GaCo2Fe8 (C2/m, no. 12), (50-1) surface by DFT-r2SCAN => surface energy σ 2.5 J/m^2
Mg2MnPd6 (Pnma), (010) surface by DFT-r2SCAN => surface energy σ 1.4 J/m^2
Rh6SrSi4 (P-6m2, no. 187), (21-31) surface by DFT-r2SCAN => surface energy σ 1.9 J/m^2
ScRu2Al (P4/mmm), (221) surface by DFT-r2SCAN => surface energy σ 2.2 J/m^2